Simulation summary

Crystal; Space group; Case; Functional; Remark; Formation energy [eV/atom]; lab value
monoclinic Pt11Ni2In9; C2/m, no. 12; -; DFT (PBE); -; -0.38; -
MnCo4B2Si; I4/mcm; -; DFT (PBE); -; -0.35; -
MgCd2ZnTe4; P3m1; -; PET-OMat-S+D3(BJ) (machine-learned potential); -; -0.46; -
monoclinic GaAl2AsSb2; Cm, no. 8; -; DFT (LDA); -; -0.25; -
monoclinic InSb3SeTe5; Cm, no. 8; -; PBE+D3; doubtful: it includes the strain energy of another functional's geometry; -0.13; -
tetragonal ordered Ba0.5Ca0.5SnO3; P4/mmm, no. 123; -; DFT (r2SCAN); doubtful: it includes the strain energy of another functional's geometry; -2.44; -
tetragonal Sr2ZrSnO6; P4/mcc, no. 124; -; DFT (LDA); doubtful: it includes the strain energy of another functional's geometry; -3.18; -
cubic rhenium trioxide; -; started as Im-3; DFT (PBEsol); -; -1.73; formation enthalpy -610.86 kJ/mol (298 K)
tetragonal RuCuAl4; P4/mmm, no. 123; -; DFT (r2SCAN); -; -0.32; -
hexagonal Sb3NTe3; P-62m, no. 189; -; PET-OMat-S (machine-learned potential); -; 0.13; -
orthorhombic TiTaAl6; Cmmm, no. 65; -; LAK; doubtful: it includes the strain energy of another functional's geometry; -0.40; -
cubic Ni3Fe; Fm-3m, no. 225; -; DFT (LDA); doubtful: it includes the strain energy of another functional's geometry; 0.11; -
trigonal Ge2VSbS5; P3m1, no. 156; -; DFT (r2SCAN); doubtful: it includes the strain energy of another functional's geometry; -0.41; -
trigonal AuCuIn2Sn4; P-3m1, no. 164; -; DFT (PBEsol); -; -0.05; -
orthorhombic ordered PbHf0.5Ti0.5O3; Pmm2, no. 25; -; DFT (PBEsol); -; -2.55; -
tetragonal V6PtPd; P4/mmm, no. 123; -; DFT (PBEsol); doubtful: it includes the strain energy of another functional's geometry; -0.17; -